Within r²SCAN, vacancy-compensated Sr-doped Pca2₁ Hf0.5Zr0.5O2, Sr on 3.12% of cation sites and vacancies on 1.56% of O sites ((111) film at +1% biaxial strain, one quasi-random Zr16Hf15SrO63 cell, lowest unconstrained path found for polarization reversal in 32 formula units) (remark: not checked against measurements) is found to have a ferroelectric switching barrier of 33.8 meV per formula unit. Within CCSD(T)//ωB97X-D3(BJ), gaseous Ti(iPr)Cl3 (name: trichloro(isopropyl)titanium) (remark: not checked against measurements) is found to have an IP_vert of 9.64 eV, an adiabatic ionization potential of 8.94 eV, a vertical electron affinity (VEA) of 1.57 eV, an electron affinity E(optimized neutral) − E(optimized anion) of 2.06 eV and a vertical electron detachment energy of the anion of 2.45 eV. Within PW6B95-D3(BJ)//ωB97X-D3(BJ), the reactant complex of the gas-phase oxidative addition MoHCp(CO)2 + CH3CH2I → MoH(C2H5)CpI(CO)2 (singlet) (remark: not checked against measurements) is found to have an enthalpy relative to the separated reactants at 298 K of -105.1 kJ mol⁻¹. A suspended (110)-oriented film, 1.74 nm in thickness, of CTa in Fm-3m, No. 225 (11 atomic layers, 300 K, current along [001]) was studied in r²SCAN (remark: not checked against measurements), where its ballistic conductance normalised to width equals 17.7 G₀/nm, its ballistic conductance per unit cross-sectional area equals 0.788 ×10¹⁵ S/m², its specific ballistic conductance (G/A) divided by its bulk value equals 0.837 and its CRTA conductivity divided by the bulk value at identical τ equals 0.650. Within r²SCAN, a Ga atom (bonded to 4 O; 3.69 Å from the defect) at an O vacancy with two H 3.9 and 4.1 Å away (charge 0; as two H on metals; the missing O was bonded to 3 Ga; the metals nearest to the vacant site are Ga at 2.1 Å, Ga at 2.1 Å, Ga at 2.8 Å, Ga at 2.9 Å and Ga at 2.9 Å) in non-crystalline In-Ga oxide of metal composition In:Ga = 1:5 (remark: such values missed their lab check; a learned potential made the glass; includes a lasting rearrangement of the glass) is found to have a C_Q (e²qQ/h) of ⁷¹Ga of 11.5 MHz and an asymmetry parameter η of the electric field gradient tensor of 0.57. the gas-phase dissociative electron attachment e⁻ + Mg(iPr)2 → Mg(iPr)⁻ + iPr was studied in ωB97M-V//ωB97X-D3(BJ) (remark: not checked against measurements), where its thermodynamic threshold energy at 0 K equals 1.20 eV. Al on Zr's site next to Hf on Zr's site in monoclinic ZrO2 in P21/c (charge 0, spin 1/2, about C1 symmetry, nucleus: Zr with 7 O at 2.05 to 2.32 Å, 2.32 Å from the atom with the most spin) was studied in HSE06 (remark: a lower, rearranged state exists; the isotropic part lacks core polarization), where its anisotropic component (A∥ − A_iso)/2 of the ⁹¹Zr hyperfine tensor equals 0.56 MHz. ZnO in P63mc (wurtzite structure, in compression along [2-1-10], other stresses relaxed) was studied in r²SCAN (remark: past the first instability in r2SCAN), where its ρv² of the softest acoustic phonon as q → 0 (compressive strain ε = 14%) equals -0.7 GPa, its ρv² of the softest acoustic phonon as q → 0 (compressive strain ε = 16%) equals -9.3 GPa, its ρv² of the softest acoustic phonon as q → 0 (compressive strain ε = 18%) equals -18.4 GPa, its ρv² of the softest acoustic phonon as q → 0 (compressive strain ε = 20%) equals -29.8 GPa and its ρv² of the softest acoustic phonon as q → 0 (compressive strain ε = 30%) equals -118.7 GPa.